* Mg7Pd2Ga2 in C2/m, (111) facet: r2SCAN E_surf 0.95 J/m2
* InNbO3 in Fd-3m, (111) facet: r2SCAN E_surf 0.78 J/m2
* BiPd2O4 in P-1, (10-1) facet: r2SCAN E_surf 1.10 J/m2
* Dy2Hg3 in I4/mmm, (001) facet: r2SCAN E_surf 0.91 J/m2
* Tb2SnSe4 in P2/m, (001) facet: r2SCAN (remark: may be polar) E_surf 0.65 J/m2
* NaCl-type yttrium monoantimonide, (100) facet: r2SCAN E_surf 0.60 J/m2
* AgCd2InSe4 in I-42m, (001) facet: r2SCAN+rVV10 E_surf 0.54 J/m2
* hexagonal graphite (carbon), (0001) facet: r2SCAN+rVV10 E_surf 0.21 J/m2; vs experiment: surface energy = 0.11 J/m² (graphite, (0001) face, basal plane, approximate)
* Sc2NbN3 in P-3m1, (01-12) facet: r2SCAN E_surf 1.42 J/m2
* t-zirconium(IV) oxide, (102) facet: r2SCAN E_surf 1.46 J/m2; vs experiment: ZrO2 (tetragonal, P42/nmc): mean surface energy = 0.9 J/m² (powder, nanostructure, surface enthalpy, nanocrystalline, area from XRD crystallite size, oxide melt solution calorimetry)
* diantimony tritelluride (Sb2Te3) in Pnma, (100) facet: r2SCAN+rVV10 E_surf 0.19 J/m2
* La2Fe2Co15 in R-3m, (11-20) facet: r2SCAN E_surf 1.96 J/m2
* trinickel disulphide (Ni3S2) in R32, (11-23) facet, no spin: r2SCAN E_surf 0.94 J/m2
* BaPdGa in P2_13, (111) facet: r2SCAN E_surf 0.76 J/m2
* Y3ZrO6 in R-3, (21-34) surface: r2SCAN+rVV10 E_surf 1.26 J/m2
* ZrAuIn in F-43m, (111) surface: r2SCAN+rVV10 (remark: may be polar) E_surf 1.68 J/m2
* Hf3Si2 in P4/mbm, (100) facet: r2SCAN+rVV10 E_surf 2.57 J/m2
* gamma-trimeric sulfur trioxide in Pna2_1, (110) facet: r2SCAN+rVV10 E_surf 0.12 J/m2
* RbInTe2 in I4/mcm, (110) facet: r2SCAN (remark: may be polar) E_surf 0.60 J/m2
* Ge5Te6 in C2/c, (021) facet: r2SCAN E_surf 0.18 J/m2
* double perovskite barium ytterbium niobate, (100) facet: r2SCAN E_surf 1.11 J/m2
* Ca2ScPt7P3 in I-4m2, (116) facet: r2SCAN E_surf 1.21 J/m2
* Y4MgCo in F-43m, (110) facet: r2SCAN E_surf 1.08 J/m2
* La5Sn2Bi2 in Cmce, (100) facet: PBEsol E_surf 0.65 J/m2